DFT results

Q: What does HSE give for K₂LiAgThO₄ (No. 8)?
A: The average K-site bond length (first coordination sphere) is 2.682 Å.